Formula; Space group; System; Theory; Result
CdGa4Sb4S; R3m; Ag interstitial; the study of a defect (r2SCAN+rVV10, against HSE06's band edges); "defect's formation energy in mid-gap, under the growth that favours it 1.37 eV; interstitial's formation energy in mid-gap, from its element 1.37 eV"
Sr2Al6O11 (strontium aluminum oxide); Pnnm; Na interstitial; the study of a defect (r2SCAN, against HSE06's band edges); "defect's formation energy in mid-gap, under the growth that favours it -0.38 eV; interstitial's formation energy in mid-gap, from its element -0.48 eV"
moissanite-6H (SiC); -; substitutional Sc on the Si site; the study of a defect (r2SCAN, against HSE06's band edges); defect's formation energy in mid-gap, under the growth that favours it 2.82 eV
ZrSnO4 (zirconium tin oxide); Cmmm; N interstitial; the study of a defect (r2SCAN, against HSE06's band edges); "defect's formation energy in mid-gap, under the growth that favours it 5.84 eV; interstitial's formation energy in mid-gap, from its element 4.81 eV"
wurtz-stannite Ag2CdSiS4; -; substitutional Au on the Ag site; the study of a defect (r2SCAN, against HSE06's band edges); defect's formation energy in mid-gap, under the growth that favours it 0.36 eV
LaSc3Te6 (lanthanum scandium telluride); P2_1/m; substitutional Mg on the Sc site; the study of a defect (r2SCAN+rVV10, against HSE06's band edges); defect's formation energy in mid-gap, under the growth that favours it 0.09 eV
Bi2MgO5 (bismuth magnesium oxide); Pbca; substitutional Mo on the Bi site; the study of a defect (r2SCAN, against HSE06's band edges); defect's formation energy in mid-gap, under the growth that favours it 0.22 eV
DyNbO4 (dysprosium niobium oxide); I4_1/a; Ag interstitial; the study of a defect (r2SCAN, against HSE06's band edges); "defect's formation energy in mid-gap, under the growth that favours it 4.12 eV; interstitial's formation energy in mid-gap, from its element 4.12 eV"